Computed values

Within PET-OMAD-S (machine-learned potential), a neutral In-on-Ag antisite in AgIn2 [Fm-3m] (24-atom cell, In-rich) is found to have a defect formation energy of 0.30 eV.

orthorhombic ordered Hf₀.₅Ti₀.₅MoN [Imma] was studied in MACE-MPA-0 (machine-learned potential), where its mean atomic volume equals 12.5 Å^3/atom.

Within HSE06 hybrid DFT, N_O (3-fold site) in monoclinic BiNa₂O₄Sb [C2] (1 in 16) (remark: doubtful: it includes the strain energy of another functional's geometry) is found to have an energy of substitution of 4.66 eV.

Within HSE06 hybrid DFT, orthorhombic HfPd₆Zn₅ [Cmmm] is found to have a mean density of states in a window of roughly ±0.4 eV centred on E_F of 0.246 states/eV per atom.

CoPdNi2 [P3m1] was studied in r2SCAN meta-GGA, where its ΔE_f equals 0.09 eV/atom.

Within GGA-PBEsol, orthorhombic ordered Sr₀.₅Ca₀.₅SeS [Pnc2] is found to have an electron effective mass of 0.44 m_0.

Within HISS, monoclinic Co₂Ge₄La₃ [C2/m] is found to have a mean density of states in a window of roughly ±0.2 eV centred on E_F of 0.275 states/eV per atom.

Within r2SCAN meta-GGA, a neutral Ca vacancy in CaMgRh2Ge2 [C2/m] (24-atom cell, from the pure elements) is found to have a defect formation energy of 3.55 eV.

Within HSE06 hybrid DFT, Ag_Ru (next to 11 Cu and 1 Ru) in monoclinic Cu₈Ru₃ [C2/m] (1 in 9) is found to have a mean density of states in a window of roughly ±0.4 eV centred on E_F of 0.566 states/eV per atom.

Bi substituting for Ti in Ti3Cu3O [Fd-3m] (1 in 12) was studied in r2SCAN meta-GGA, where its mean density of states in a window of roughly ±0.4 eV centred on E_F equals 0.776 states/eV per atom.

Within WC, V_Ge⁰ in tetragonal hafnium germanate [P4/nbm] (48-atom cell) (remark: doubtful: the moment doesn't fit the electron count, so bands are partly filled on this k-mesh) is found to have a total spin magnetic moment of the cell of 1.223 Bohr magnetons and a maximum spin magnetic moment on a single atom of 0.250 Bohr magnetons.

Within GGA-PBEsol, the (110) surface of Ta4Mo5 [I4/mmm] (6.8 Å film) is found to have a mean density of states in a window of roughly ±0.2 eV centred on E_F of 1.039 states/eV per atom.

monoclinic Nb₂PtSe₆ [C2/m] was studied in r2SCAN+D3(BJ), where its cell length a equals 12.55 Å, its b equals 3.384 Å and its c equals 10.43 Å.

Within DFT-LDA, V_As⁰ in rhombohedral As₃SeTe₄Y₈ [R3̄m] (32-atom cell, from the pure elements) (remark: doubtful: it includes the strain energy of another functional's geometry) is found to have a defect formation energy of 4.51 eV.

A two-dimensional crystal of AlNaP₂Se₆ was studied in MS0, where its EA equals 3.57 eV.

BaNiO3 [P63mc] was studied in LMBJ, where its calculated electronic band gap equals 2.73 eV.